According to PBE, Fe5Co (P-3m1) has a near-Fermi-level density of states (DOS, window half-width ≈ 0.2 eV) of 1.411 states/eV per atom, a spin polarization near the Fermi level of 9.82 % and a maximum site-projected spin moment of 2.173 μB.
According to HSE03, ordered Ba0.5Ca0.5TiO3 (Pmm2) has a calculated direct band gap of 3.474 eV.